First-principles data

According to HISS, Ag2Cu3 in P4/mmm has a computed bandgap energy of 0.00 eV.
At the DFT (PBEsol) level, a (11-20) slab of MgZnGa in P-6m2 (8.7-Å-thick slab) shows a computed bandgap energy of 0.00 eV.
At the DFT (r2SCAN) level, a (110) slab of Ti2RuRh in Fm-3m (8.6-Å-thick slab) shows a computed bandgap energy of 0.00 eV.
According to HISS, a (010) slab of Ga2AlB2As5 in Cm (5.6-Å-thick slab) has a computed bandgap energy of 1.03 eV.